First-principles data

tetragonal CS2 (P42/mnm, No. 136) | HSE06+D3 | calculated E_gap: 4.06 eV